Simulation summary

According to optB88-vdW//rev-vdW-DF2, CH$_{3}$O(ads) on Ir(211) with an initial acetylacetonate coverage of 1.6 per nm² (1.82 nm² cell, acac: acetylacetonate) (remark: the same calculation in rev-vdW-DF2 missed its lab check on clean surfaces; the layer has a lower arrangement that the search missed; the search may have missed a lower arrangement of the layer) has a formation energy referenced to gas-phase CH$_{4}$, H$_{2}$O and H$_{2}$ of 0.25 eV.